DFT results

1. β-silicon nitride (P6$_{3}$/m), nearest-neighbor P$_\text{Si}$–O$_\text{N}$ pair, charge 0, on the N site with 3 Si at 1.73 Å: r²SCAN net Bader charge of one nitrogen atom located 1.7 Å from the centre of the defect -2.23 e, q$_{Bader}$(N) averaged over 2 atoms 1.8 Å from the defect center -2.19 e, q$_{Bader}$(Si) averaged over 3 atoms 2.8 Å from the defect center 3.09 e, net Bader charge of one silicon atom located 2.9 Å from the centre of the defect 3.12 e, net Bader charge of one nitrogen atom located 3.1 Å from the centre of the defect -2.31 e, q$_{Bader}$(Si) averaged over 2 atoms 3.3 Å from the defect center 3.08 e